Simulation summary

formula, system, method, remark, "log10 of the frequency factor in s⁻¹ at 25 °C, zero-point term included", "common logarithm of the rate constant in s⁻¹ at T = 400 °C, given a molecule neighboring the bond", log10 of the number of reactions per bond per second at 400 °C when equilibrated with the gas at 1 bar, "log10 of the frequency factor in s⁻¹ at 400 °C, zero-point term included", "common logarithm of the rate constant in s⁻¹ at T = 900 °C, given a molecule neighboring the bond", log10 of the number of reactions per bond per second at 900 °C when equilibrated with the gas at 1 bar
amorphous SiCN:H with a hydrogen content of 39 at.% (simulation cell Si36N22C28H54), "reaction Si-N + CH3OH → Si-OCH3 + H-N of one molecule with one Si-N bond, at one 1.79 Å bond picked for a low product, with the attacked Si bonded to 4 N, and the leaving N to 3 Si at angles of 112° and 127° to the bond", transition-state theory on r2SCAN+rVV10, not checked against measurements; the glass is a bond-switching model; no tunnelling or back reaction, 12.0, -17.6, -21.0, 10.9, -5.8, -10.5